Computed values

Compound & Symmetry & Case & Functional & Remark & Result \\
\hline
Os$_{2}$Al$_{3}$ & I4/mmm, No. 139 & aluminum self-interstitial & PBEsol & the same calculation in r2SCAN missed its lab check on diffusion in compounds; uses lower magnetic states in which it wasn't relaxed & migration barrier in the basal plane 0.01 eV; sum of defect formation energy and basal-plane migration barrier, stoichiometric crystal at 300 °C 5.15 eV \\
Mo$_{2}$N & I4$_{1}$/amd, No. 141 & interstitial gold (Au$_\text{i}$) diffusion & r²SCAN & not checked against measurements; the host's order may not be its lowest; the perfect host can distort, which makes this less sure; a lower, rearranged form of the interstitial may be missing; the whole cell distorts, so it may depend on the cell's size & barrier to migration parallel to the (001) plane 1.85 eV; E$_{m}$ (3D) 2.16 eV; solution energy at the highest saddle point, relative to bulk Au 7.49 eV \\
NiAl & Pm$\bar{3}$m, No. 221 & vacancy-assisted indium migration, occupying the Al lattice site, associated with a missing Al atom & r²SCAN & not checked against measurements; an upper bound; activation energies built on it missed their lab check & E$_{m}$ (3D) 2.29 eV; energy of the highest solute–vacancy exchange transition state above the lowest-energy solute–vacancy pair 1.74 eV \\
HfO2 & Pca21 & C migration by the interstitial mechanism, path: the lowest for long-range travel along one line, charge +4 & HSE06 & not checked against measurements & migration energy barrier 0.88 eV \\